DFT-PBEsol predicts that In6As3Sb2P (P31m) has a maximum zone-centre phonon frequency ω_max of the modelled cell of 307.0 cm⁻¹ and an energy relative to the composition-weighted average of In₂AsSb and In₂AsP in their P3m1 forms of -4.829 meV per atom.